DFT results

the gas-phase dissociative ionization e⁻ + Y(SH)2 → Y(SH) + SH⁺ + 2 e⁻ by CCSD(T)//ωB97X-D3(BJ) (remark: not checked against measurements) -> thermochemical threshold at 0 K 13.83 eV
gas-phase dissociative ionization e⁻ + NiCpF → NiCp⁺ + F + 2 e⁻ by ωB97M-V//ωB97X-D3(BJ) (remark: not checked against measurements) -> thermochemical threshold at 0 K 12.04 eV
gas-phase dissociative attachment (e + Te(CF3)Cl → CF3 + TeCl⁻) by ωB97M-V//ωB97X-D3(BJ) (remark: not checked against measurements) -> thermochemical threshold at 0 K -0.21 eV
gas-phase dissociative electron attachment e⁻ + ZrF3(NMe2) → ZrF3 + NMe2⁻ by B2GP-PLYP-D3(BJ)//ωB97X-D3(BJ) (remark: not checked against measurements) -> thermochemical threshold at 0 K 3.50 eV
gas-phase dissociative ionization e⁻ + Zr(MeCp)2Me(OMe) → Zr(MeCp)2(OMe)⁺ + CH3 + 2 e⁻ by ωB97M-V//ωB97X-D3(BJ) (remark: not checked against measurements) -> thermochemical threshold at 0 K 7.96 eV
Cl⁻ production by DEA to gas-phase MoCl5 with MoCl4 as the neutral fragment by CCSD(T)//ωB97X-D3(BJ) (remark: not checked against measurements; some of this molecule's thresholds have a large triples correction) -> thermochemical threshold at 0 K -1.67 eV
gas-phase ion-pair formation e⁻ + aniline → Ph⁺ + NH2⁻ + e⁻ by ωB97M-V//ωB97X-D3(BJ) (remark: not checked against measurements) -> thermochemical threshold at 0 K 11.89 eV
gas-phase electron-impact dissociative ionization e + FeBr2(CO)2 → FeBr2(CO)⁺ + CO + 2e by PBE0-D3(BJ)//ωB97X-D3(BJ) (remark: not checked against measurements) -> thermochemical threshold at 0 K 9.78 eV
electron-induced heterolytic cleavage NbCl5 → NbCl4⁺ + Cl⁻ in the gas phase by r²SCAN-D4//ωB97X-D3(BJ) (remark: not checked against measurements) -> thermochemical threshold at 0 K 7.13 eV
the gas-phase dissociative ionization e⁻ + MoF5Cl → MoF4Cl + F⁺ + 2 e⁻ by r²SCAN-D4//ωB97X-D3(BJ) (remark: not checked against measurements) -> thermochemical threshold at 0 K 21.39 eV
gas-phase electron-impact dissociative ionization e + ReO3Cl → ReO3⁺ + Cl + 2e by r²SCAN-D4//ωB97X-D3(BJ) (remark: not checked against measurements) -> thermochemical threshold at 0 K 14.85 eV
gas-phase dissociative electron attachment e⁻ + SiCl2(SMe) → SiCl2 + SMe⁻ by B2GP-PLYP-D3(BJ)//ωB97X-D3(BJ) (remark: not checked against measurements) -> thermochemical threshold at 0 K 0.23 eV
electron-induced heterolytic cleavage TaHCl2 → TaCl2⁺ + H⁻ in the gas phase by B2GP-PLYP-D3(BJ)//ωB97X-D3(BJ) (remark: not checked against measurements) -> thermochemical threshold at 0 K 10.21 eV
the gas-phase ion-pair formation e⁻ + ZnEtI → ZnI⁻ + C2H5⁺ + e⁻ by PBE0-D3(BJ)//ωB97X-D3(BJ) (remark: not checked against measurements) -> thermochemical threshold at 0 K 8.61 eV
gas-phase dissociative ionization e⁻ + WOCl4(SMe2) → WCl4(SMe2) + O⁺ + 2 e⁻ by PBE0-D3(BJ)//ωB97X-D3(BJ) (remark: not checked against measurements) -> thermochemical threshold at 0 K 19.35 eV
gas-phase dissociative electron attachment e⁻ + ZnMe(O2CH) → ZnMe + O2CH⁻ by PBE0-D3(BJ)//ωB97X-D3(BJ) (remark: not checked against measurements) -> thermochemical threshold at 0 K 1.08 eV